Computed values

rhombohedral Li$_5$HF$_4$ (R-3m) by DFT (PBEsol) (remark: without LO-TO splitting) => maximum zone-center phonon frequency (no LO-TO splitting) 1086 cm-1
Mo2TiSi3 (Amm2), -1.5% uniaxial strain along [010] by r²SCAN+SOC => D(E) averaged from about 0.2 eV below to about 0.2 eV above E$_F$ 0.135 states/eV per atom
orthorhombic LiHfNO (Pmmn) by OFR2 => electron band mass 0.58 m₀
BeAu2SiTe4 (I-4) by DFT (r2SCAN) => density 7.117 g/cc, average distance from each atom to its closest neighbor 2.538 Å, lattice constant a 6.135 Å, unit-cell edge length c 11.67 Å, average Au-site bond length (4 nearest neighbors) 2.729 Å
monoclinic ordered Mg$_{0.5}$Zn$_{0.5}$GeAs$_2$ (Pc) by hybrid DFT (HSE06) => average volume per atom 23.8 A^3/atom
tetragonal Ba$_3$Sn$_2$S$_7$ (I4/mmm) by TASK => D(E) averaged from about 0.4 eV below to about 0.4 eV above E$_F$ 0.290 states/eV per atom
monoclinic InSbS (P2$_1$/m), in the unit cell of InAsS by hybrid DFT (HSE06) => computed electronic band gap 0.00 eV
2H-silver aluminate, +2% [0001] uniaxial strain by DFT (PBEsol) => frequency of the lowest Γ-point optical mode (negative values denote imaginary frequencies) 56.99 cm-1, orientationally averaged electronic relative permittivity ε$_r$,∞ 6.049, n$_{avg}$ (long-wavelength limit, mean over directions) 2.460, optical anisotropy Δn (n$_e$ − n$_o$) -0.099
cubic TiV$_3$CN$_3$ (Pm-3m) by HSEsol => average volume per atom 8.5 A^3/atom
tetragonal ordered Cs$_{1.5}$Rb$_{0.5}$S (P-4m2), at 0.5 GPa by DFT-LDA => frequency of the lowest Γ-point optical mode (negative values denote imaginary frequencies) 42.20 cm-1
In3AlN3P (P3m1) by hybrid DFT (HSE06) => enthalpy of formation -0.13 eV atom⁻¹
trigonal Nb$_3$TiC$_2$Ge$_2$ (P3m1) by PET-OMat-S (machine-learned potential) => frequency of the lowest Γ-point optical mode (negative values denote imaginary frequencies) 96.21 cm-1